Calculated properties

1. La2Ni4SnSb3 [P-4m2], (001) surface, ending in La over Sb and, on the other side, ending in Ni over SnSb: r2SCAN meta-GGA average surface energy 1.18 J m-2, average isotropic surface stress (positive = tensile) -0.2 N/m
2. Ca2 N4 Ti1 Zr1 [P2/m], (101̄) slab, terminated by N over CaTi and, on the other side, terminated by N over CaZr: r2SCAN meta-GGA average surface energy 0.93 J m-2, average isotropic surface stress (positive = tensile) 2.1 N/m